Calculated properties

| Crystal | System | Method | Remark | Core-level Pd 3d5/2 binding-energy shift (relative to Pd bonded to 8 C in gaseous PdCp(allyl)) [eV] |
|---|---|---|---|---|
| gaseous bis(acetylacetonato)palladium (Pd(acac)2) | Pd atom (bonded to 4 O), isolated molecule | HSE06 ΔSCF on r²SCAN+rVV10 geometries | its lab check passed, but lacked some of these elements; less sure for a transition metal in a compound | 0.50 |